| crystal | symmetry | case | theory | remark | result | observed |
|---|---|---|---|---|---|---|
| ordered Hf0.75Zr0.25O2 | No. 111 | uniaxially strained by +1% along [001] | GGA-PBE | - | directional harmonic mean hole mass ⟨1/mh*⟩⁻¹ 1.305 m_e; strain energy per atom 0.757 meV atom⁻¹; uniaxial stress (+ tensile, − compressive) 2.465 GPa | - |
| MgZnSn2O6 | Pm | +0.5% uniaxial strain along [010] | vdW-DF | doubtful | directional harmonic mean hole mass ⟨1/mh*⟩⁻¹ 0.931 m_e | - |
| Sr2HfSnO6 | I4/m | - | TPSS | doubtful | directional harmonic mean hole mass ⟨1/mh*⟩⁻¹ 1.978 m_e | - |
| Sr2HfTiO6 | P4/mmm | at 8 GPa | LDA | - | directional harmonic mean hole mass ⟨1/mh*⟩⁻¹ 1.146 m_e | - |
| PtS4Zr | No. 10 | uniaxially strained by -1.5% along [010] | vdW-DF-C09 | - | directional harmonic mean hole mass ⟨1/mh*⟩⁻¹ 0.522 m_e | - |
| ordered CdS0.8Se0.2 | No. 8 | +2% (010) biaxial strain | GGA-PBEsol | - | directional harmonic mean hole mass ⟨1/mh*⟩⁻¹ 0.240 m_e; strain energy per atom 5.105 meV atom⁻¹; mean in-plane stress (negative in compression) 1.761 GPa | - |
| Na2NbO6Ta | No. 83 | - | GGA-PBEsol | doubtful | directional harmonic mean hole mass ⟨1/mh*⟩⁻¹ 1.749 m_e | - |
| PbB2GeO6 | R-3 | - | GGA-PBEsol | - | directional harmonic mean hole mass ⟨1/mh*⟩⁻¹ 1.858 m_e | - |
| cubic zirconia | - | - | GGA-PBEsol | - | directional harmonic mean hole mass ⟨1/mh*⟩⁻¹ 0.701 m_e | - |
| aluminum fluoride | No. 221 | -1% (001) biaxial strain | WC | doubtful | directional harmonic mean hole mass ⟨1/mh*⟩⁻¹ 2.241 m_e | - |
| Ba2BiTaO6 | R-3 | -1% uniaxial strain along [0001] | optB88-vdW | doubtful | directional harmonic mean hole mass ⟨1/mh*⟩⁻¹ 0.440 m_e | - |
| Ag4AlGa3O8 | No. 164 | - | GGA-PBE | doubtful | directional harmonic mean hole mass ⟨1/mh*⟩⁻¹ 2.105 m_e | - |
| sodium zinc orthosilicate | No. 7 | -1.2% (001) biaxial strain | GGA-PBE | doubtful | directional harmonic mean hole mass ⟨1/mh*⟩⁻¹ 4.818 m_e | - |
| Pb2STe | Pmm2 | -1.5% biaxial strain in the (100) plane | GGA-PBE | doubtful | directional harmonic mean hole mass ⟨1/mh*⟩⁻¹ 0.200 m_e | - |
| ordered Cs0.5Li0.5Se | No. 194 | - | GGA-PBEsol | - | directional harmonic mean hole mass ⟨1/mh*⟩⁻¹ 0.981 m_e | - |
| Hf8O13 | No. 148 | - | GGA-PBEsol | doubtful | directional harmonic mean hole mass ⟨1/mh*⟩⁻¹ 0.701 m_e | - |
| ordered Mg0.75Zn0.25O | No. 65 | under uniaxial strain of -2.4% in the [010] direction, other dimensions fixed | GGA-PBE | doubtful | directional harmonic mean hole mass ⟨1/mh*⟩⁻¹ 1.311 m_e | - |
| scandium tantalate | No. 115 | - | GGA-PBEsol | - | directional harmonic mean hole mass ⟨1/mh*⟩⁻¹ 1.201 m_e | - |
| O6TiZn2Zr | No. 12 | -2% (001) biaxial strain | GGA-PBEsol | - | directional harmonic mean hole mass ⟨1/mh*⟩⁻¹ 0.874 m_e | - |
| antimony trioxide | No. 56 | +4.5% (001) biaxial strain, out-of-plane dimension fixed | GGA-PBEsol | - | directional harmonic mean hole mass ⟨1/mh*⟩⁻¹ 1.127 m_e; mean in-plane stress (negative in compression) 2.652 GPa | - |
| ordered W0.25Mo0.75Te2 | No. 187 | - | rVV10 | doubtful | directional harmonic mean hole mass ⟨1/mh*⟩⁻¹ 1.610 m_e | - |
| O7Sc3Ta | No. 20 | - | GGA-PBE | - | directional harmonic mean hole mass ⟨1/mh*⟩⁻¹ 1.945 m_e | - |
| ordered Sn0.75Si0.25O2 | No. 3 | under uniaxial strain of +3% in the [100] direction, other dimensions fixed | GGA-PBE | doubtful | directional harmonic mean hole mass ⟨1/mh*⟩⁻¹ 2.226 m_e | - |
| MoS2Se6W3 | No. 156 | under uniaxial strain of +2.4% in the [11-20] direction, other dimensions fixed | PBE+D3(BJ) | - | directional harmonic mean hole mass ⟨1/mh*⟩⁻¹ 0.921 m_e; strain energy per atom 6.449 meV atom⁻¹; uniaxial stress (+ tensile, − compressive) 4.577 GPa | - |
| Cd4S3Se2Zn | No. 160 | +2.4% (0001) biaxial strain | r²SCAN | - | directional harmonic mean hole mass ⟨1/mh*⟩⁻¹ 0.351 m_e; strain energy per atom 7.931 meV atom⁻¹; mean in-plane stress (negative in compression) 2.183 GPa | - |
| Y2ScInN4 | R-3m | +1% biaxial strain in the (10-10) plane | GGA-PBE | - | directional harmonic mean hole mass ⟨1/mh*⟩⁻¹ 0.436 m_e; strain energy per atom 2.696 meV atom⁻¹; mean in-plane stress (negative in compression) 3.289 GPa | - |
| C2SiTi | No. 186 | - | GGA-PBE | - | directional harmonic mean hole mass ⟨1/mh*⟩⁻¹ 0.680 m_e | - |
| rock-salt calcium sulfide | - | - | r²SCAN | - | directional harmonic mean hole mass ⟨1/mh*⟩⁻¹ 0.526 m_e; melting temperature 2727 K | melting point = 2525 °C (cubic) |
| AlGa2InO6 | No. 8 | - | r²SCAN | - | directional harmonic mean hole mass ⟨1/mh*⟩⁻¹ 5.657 m_e | - |
| diopside (CaMgSi2O6) | C2/c | +2% biaxial strain in the (001) plane, other dimensions held | GGA-PBEsol | - | directional harmonic mean hole mass ⟨1/mh*⟩⁻¹ 1.937 m_e; strain energy per atom 6.015 meV atom⁻¹; mean in-plane stress (negative in compression) 4.568 GPa | - |
| NaH | Fm-3m | - | r²SCAN | - | directional harmonic mean hole mass ⟨1/mh*⟩⁻¹ 1.531 m_e | - |
| ScAlO3 | R32 | R3 order with 29% unlike pairs | GGA-PBEsol | - | directional harmonic mean hole mass ⟨1/mh*⟩⁻¹ 2.598 m_e; total-energy difference E − E(ordered R3c) 35.92 meV atom⁻¹ | - |